ZnTe (F-43m), Ir on Zn's site by r2SCAN+rVV10 (remark: this charge state isn't settled) => Bader charge of the Ir atom (defect charge +1) -0.28 e, Bader charge of the Ir atom (defect charge 0) -0.19 e